Compound; Space group; System; Theory; Largest on-site spin moment [μ_B]
FrVTe2; C2/c; -; B1WC; 2.068
MnOF2; P21/c; (010) surface plane, 9.8 Å slab; DFT-r2SCAN; 4.015
Ba2TiRuO6; Cmmm; -; HISS; 1.322
InCdTiCl6; P312; (11-20) surface plane, 9.9 Å slab; DFT-PBEsol; 0.867